DFT results

Task: estimate the detailed balance with unit sticking on rev-vdW-DF2 result for CH3NH2 adsorbed on the Ir(111) surface (remark: this method missed its lab check on binding energies).
Answer: desorption rate constant at 200 °C, log10(k/s⁻¹) 1.7, desorption rate constant at 300 °C, log10(k/s⁻¹) 4.3 and desorption rate constant at 400 °C, log10(k/s⁻¹) 6.1

Q: What does detailed balance with unit sticking on optB88-vdW//rev-vdW-DF2 give for HMe-amd adsorbed on Ni-terminated δ-Ni2Si(100) (axes b < a < c) (HMe-amd: N,N'-dimethylacetamidine) (remark: the same calculation in rev-vdW-DF2 missed its lab check on binding energies)?
A: The desorption rate constant at 200 °C, log10(k/s⁻¹) is -1.7, the desorption rate constant at 300 °C, log10(k/s⁻¹) is 1.8 and the desorption rate constant at 400 °C, log10(k/s⁻¹) is 4.3.

Q: What does detailed balance with unit sticking on optB88-vdW//rev-vdW-DF2 give for MoO2Cl2 on Si-terminated hexagonal MoSi2(10-11) (remark: the same calculation in rev-vdW-DF2 missed its lab check on binding energies)?
A: The desorption rate constant at 200 °C, log10(k/s⁻¹) is -16.3, the desorption rate constant at 300 °C, log10(k/s⁻¹) is -10.3 and the desorption rate constant at 400 °C, log10(k/s⁻¹) is -6.1.

Task: estimate the detailed balance with unit sticking on r2SCAN+rVV10//rev-vdW-DF2 result for Si(CH3)3(OC(CH3)(CHC(CH3)(O))) adsorbed on the Ru(0001) surface (remark: the same calculation in rev-vdW-DF2 missed its lab check on binding energies).
Answer: desorption rate constant at 200 °C, log10(k/s⁻¹) -11.6, desorption rate constant at 300 °C, log10(k/s⁻¹) -6.0 and desorption rate constant at 400 °C, log10(k/s⁻¹) -2.0

Q: What does detailed balance with unit sticking on optB88-vdW//rev-vdW-DF2 give for AlH(N(CH3)2)2 adsorbed on Al/Ni-terminated NiAl(110) (remark: the same calculation in rev-vdW-DF2 missed its lab check on binding energies)?
A: The desorption rate constant at 200 °C, log10(k/s⁻¹) is -7.8, the desorption rate constant at 300 °C, log10(k/s⁻¹) is -3.1 and the desorption rate constant at 400 °C, log10(k/s⁻¹) is 0.2.

Task: estimate the detailed balance with unit sticking on RPBE//rev-vdW-DF2 result for AlI3 adsorbed on the (110) facet of Al3Ta with Al as the terminating layer (remark: the same calculation in rev-vdW-DF2 missed its lab check on binding energies).
Answer: desorption rate constant at 200 °C, log10(k/s⁻¹) 1.2, desorption rate constant at 300 °C, log10(k/s⁻¹) 3.9 and desorption rate constant at 400 °C, log10(k/s⁻¹) 5.8

Q: What does detailed balance with unit sticking on rev-vdW-DF2 give for cyclo[C(CH2CH3)(SiH3)CHCHCHCH]* on Co/Si-terminated CoSi2(110) (remark: this method missed its lab check on binding energies)?
A: The desorption rate constant at 200 °C, log10(k/s⁻¹) is 2.4, the desorption rate constant at 300 °C, log10(k/s⁻¹) is 5.3 and the desorption rate constant at 400 °C, log10(k/s⁻¹) is 7.3.

Q: What does detailed balance with unit sticking on r2SCAN+rVV10//rev-vdW-DF2 give for the SiF3CH3 adsorbate on (021)-oriented C49 TiSi2 terminated by its Si plane (lattice constants a < c < b) (remark: the same calculation in rev-vdW-DF2 missed its lab check on binding energies)?
A: The desorption rate constant at 200 °C, log10(k/s⁻¹) is 12.8, the desorption rate constant at 300 °C, log10(k/s⁻¹) is 13.1 and the desorption rate constant at 400 °C, log10(k/s⁻¹) is 13.4.

Task: estimate the detailed balance with unit sticking on RPBE//rev-vdW-DF2 result for cyclo[C(CH2CH3)CH2CH2CHCHCH](ads) on Mo(110) (remark: the same calculation in rev-vdW-DF2 missed its lab check on binding energies).
Answer: desorption rate constant at 200 °C, log10(k/s⁻¹) 11.3, desorption rate constant at 300 °C, log10(k/s⁻¹) 12.6 and desorption rate constant at 400 °C, log10(k/s⁻¹) 13.5

Q: What does detailed balance with unit sticking on r2SCAN+rVV10//rev-vdW-DF2 give for Co(CH2CHCH2)(CO)3 adsorbed on Co(0001) (remark: the same calculation in rev-vdW-DF2 missed its lab check on binding energies; its magnetic state may differ from rev-vdW-DF2's)?
A: The desorption rate constant at 200 °C, log10(k/s⁻¹) is -10.9, the desorption rate constant at 300 °C, log10(k/s⁻¹) is -5.7 and the desorption rate constant at 400 °C, log10(k/s⁻¹) is -2.1.

Task: estimate the detailed balance with unit sticking on optB88-vdW//rev-vdW-DF2 result for SiCl2 adsorbed on the Cu(111) surface (remark: the same calculation in rev-vdW-DF2 missed its lab check on binding energies).
Answer: desorption rate constant at 200 °C, log10(k/s⁻¹) -2.6, desorption rate constant at 300 °C, log10(k/s⁻¹) 0.7 and desorption rate constant at 400 °C, log10(k/s⁻¹) 2.9

Q: What does detailed balance with unit sticking on r2SCAN+rVV10//rev-vdW-DF2 give for Si(CH3)3(OC(CH3)(CHC(CH3)(O))) adsorbed on the Ni(111) surface (remark: the same calculation in rev-vdW-DF2 missed its lab check on binding energies)?
A: The desorption rate constant at 200 °C, log10(k/s⁻¹) is -5.5, the desorption rate constant at 300 °C, log10(k/s⁻¹) is -0.9 and the desorption rate constant at 400 °C, log10(k/s⁻¹) is 2.3.

Task: estimate the detailed balance with unit sticking on r2SCAN+rVV10//rev-vdW-DF2 result for CH3CHO adsorbed on the (100) facet of RuAl with Al as the terminating layer (remark: the same calculation in rev-vdW-DF2 missed its lab check on binding energies).
Answer: desorption rate constant at 200 °C, log10(k/s⁻¹) 1.2, desorption rate constant at 300 °C, log10(k/s⁻¹) 4.0 and desorption rate constant at 400 °C, log10(k/s⁻¹) 6.0

Task: estimate the detailed balance with unit sticking on RPBE//rev-vdW-DF2 result for NH3 adsorbed on Si-terminated PtSi(011) (axes b < a < c) (remark: the same calculation in rev-vdW-DF2 missed its lab check on binding energies).
Answer: desorption rate constant at 200 °C, log10(k/s⁻¹) 8.5, desorption rate constant at 300 °C, log10(k/s⁻¹) 9.7 and desorption rate constant at 400 °C, log10(k/s⁻¹) 10.6

Q: What does detailed balance with unit sticking on RPBE//rev-vdW-DF2 give for AlF adsorbed on the Rh(211) surface (remark: the same calculation in rev-vdW-DF2 missed its lab check on binding energies)?
A: The desorption rate constant at 200 °C, log10(k/s⁻¹) is -19.6, the desorption rate constant at 300 °C, log10(k/s⁻¹) is -13.5 and the desorption rate constant at 400 °C, log10(k/s⁻¹) is -9.2.

Q: What does detailed balance with unit sticking on r2SCAN+rVV10//rev-vdW-DF2 give for CH3Cl adsorbed on the N/Ti termination of TiN(100) (remark: the same calculation in rev-vdW-DF2 missed its lab check on binding energies)?
A: The desorption rate constant at 200 °C, log10(k/s⁻¹) is 9.8, the desorption rate constant at 300 °C, log10(k/s⁻¹) is 10.6 and the desorption rate constant at 400 °C, log10(k/s⁻¹) is 11.1.

Task: estimate the detailed balance with unit sticking on optB88-vdW//rev-vdW-DF2 result for F_ad on the Al/Rh-terminated (110) facet of RhAl (remark: the same calculation in rev-vdW-DF2 missed its lab check on binding energies).
Answer: desorption rate constant at 200 °C, log10(k/s⁻¹) -36.3, desorption rate constant at 300 °C, log10(k/s⁻¹) -27.6 and desorption rate constant at 400 °C, log10(k/s⁻¹) -21.4

Q: What does detailed balance with unit sticking on rev-vdW-DF2 give for AlCp adsorbed on Al/Sc-terminated Al3Sc(111) (remark: this method missed its lab check on binding energies)?
A: The desorption rate constant at 200 °C, log10(k/s⁻¹) is -1.5, the desorption rate constant at 300 °C, log10(k/s⁻¹) is 1.5 and the desorption rate constant at 400 °C, log10(k/s⁻¹) is 3.5.

Q: What does detailed balance with unit sticking on rev-vdW-DF2 give for SiClI3/t-WSi2(112) (Si-terminated) (remark: this method missed its lab check on binding energies; an adsorbate has partly split)?
A: The desorption rate constant at 200 °C, log10(k/s⁻¹) is 4.5, the desorption rate constant at 300 °C, log10(k/s⁻¹) is 6.6 and the desorption rate constant at 400 °C, log10(k/s⁻¹) is 8.0.

Q: What does detailed balance with unit sticking on r2SCAN+rVV10//rev-vdW-DF2 give for Co(iPr-dad)2 adsorbed on Al/Co-terminated CoAl(110) (iPr-dad: 1,4-diisopropyl-1,4-diazabutadiene) (remark: the same calculation in rev-vdW-DF2 missed its lab check on binding energies; the energy of spin polarization is rev-vdW-DF2's; the slab's lower magnetic state isn't used)?
A: The desorption rate constant at 200 °C, log10(k/s⁻¹) is 1.0, the desorption rate constant at 300 °C, log10(k/s⁻¹) is 4.8 and the desorption rate constant at 400 °C, log10(k/s⁻¹) is 7.5.

Task: estimate the detailed balance with unit sticking on r2SCAN+rVV10//rev-vdW-DF2 result for HN(CH3)2 adsorbed on Si/Ti-terminated Ti5Si3(0001) (remark: the same calculation in rev-vdW-DF2 missed its lab check on binding energies; run without spin, with rev-vdW-DF2's change with spin added; the program warned about an electronic state).
Answer: desorption rate constant at 200 °C, log10(k/s⁻¹) 1.7, desorption rate constant at 300 °C, log10(k/s⁻¹) 4.3 and desorption rate constant at 400 °C, log10(k/s⁻¹) 6.1

Task: estimate the detailed balance with unit sticking on r2SCAN+rVV10//rev-vdW-DF2 result for WCl5 adsorbed on W(110) (remark: the same calculation in rev-vdW-DF2 missed its lab check on binding energies; some starts fell apart, so it may be short-lived).
Answer: desorption rate constant at 200 °C, log10(k/s⁻¹) -46.4, desorption rate constant at 300 °C, log10(k/s⁻¹) -35.2 and desorption rate constant at 400 °C, log10(k/s⁻¹) -27.3

Task: estimate the detailed balance with unit sticking on optB88-vdW//rev-vdW-DF2 result for CF2CCHC(CF2)OH adsorbed on Al-terminated θ-CuAl2(001) (remark: the same calculation in rev-vdW-DF2 missed its lab check on binding energies; some starts fell apart, so it may be short-lived).
Answer: desorption rate constant at 200 °C, log10(k/s⁻¹) -16.7, desorption rate constant at 300 °C, log10(k/s⁻¹) -10.2 and desorption rate constant at 400 °C, log10(k/s⁻¹) -5.7

Q: What does detailed balance with unit sticking on rev-vdW-DF2 give for cyclo[CH2CH2CH2CH2CH2CH2] adsorbed on Si-terminated Mo5Si3(110) (remark: this method missed its lab check on binding energies)?
A: The desorption rate constant at 200 °C, log10(k/s⁻¹) is 10.4, the desorption rate constant at 300 °C, log10(k/s⁻¹) is 11.2 and the desorption rate constant at 400 °C, log10(k/s⁻¹) is 11.7.

Task: estimate the detailed balance with unit sticking on rev-vdW-DF2 result for SiF3CH3 adsorbed on the (10-12) facet of NbSi2 with Si as the terminating layer (remark: this method missed its lab check on binding energies).
Answer: desorption rate constant at 200 °C, log10(k/s⁻¹) 12.6, desorption rate constant at 300 °C, log10(k/s⁻¹) 13.0 and desorption rate constant at 400 °C, log10(k/s⁻¹) 13.2

Q: What does detailed balance with unit sticking on optB88-vdW//rev-vdW-DF2 give for AlF3 adsorbed on Al-terminated γ-TiAl(110) (remark: the same calculation in rev-vdW-DF2 missed its lab check on binding energies)?
A: The desorption rate constant at 200 °C, log10(k/s⁻¹) is -6.1, the desorption rate constant at 300 °C, log10(k/s⁻¹) is -2.2 and the desorption rate constant at 400 °C, log10(k/s⁻¹) is 0.5.

Q: What does detailed balance with unit sticking on optB88-vdW//rev-vdW-DF2 give for CH3Cl adsorbed on Al/Ir-terminated IrAl(110) (remark: the same calculation in rev-vdW-DF2 missed its lab check on binding energies)?
A: The desorption rate constant at 200 °C, log10(k/s⁻¹) is 11.3, the desorption rate constant at 300 °C, log10(k/s⁻¹) is 11.9 and the desorption rate constant at 400 °C, log10(k/s⁻¹) is 12.3.

Task: estimate the detailed balance with unit sticking on optB88-vdW//rev-vdW-DF2 result for CH2CHNH2 adsorbed on Ni/Si-terminated NiSi(010) (axes b < a < c) (remark: the same calculation in rev-vdW-DF2 missed its lab check on binding energies).
Answer: desorption rate constant at 200 °C, log10(k/s⁻¹) -5.0, desorption rate constant at 300 °C, log10(k/s⁻¹) -0.8 and desorption rate constant at 400 °C, log10(k/s⁻¹) 2.1

Q: What does detailed balance with unit sticking on rev-vdW-DF2 give for SiClI3 adsorbed on the (10-12) facet of TaSi2 with Si as the terminating layer (remark: this method missed its lab check on binding energies)?
A: The desorption rate constant at 200 °C, log10(k/s⁻¹) is 10.2, the desorption rate constant at 300 °C, log10(k/s⁻¹) is 11.3 and the desorption rate constant at 400 °C, log10(k/s⁻¹) is 12.1.

Task: estimate the detailed balance with unit sticking on rev-vdW-DF2 result for CH3C(CH3)C(CH3)CH3 adsorbed on Ru/Si-terminated CsCl-type RuSi(110) (remark: this method missed its lab check on binding energies).
Answer: desorption rate constant at 200 °C, log10(k/s⁻¹) 11.4, desorption rate constant at 300 °C, log10(k/s⁻¹) 12.7 and desorption rate constant at 400 °C, log10(k/s⁻¹) 13.5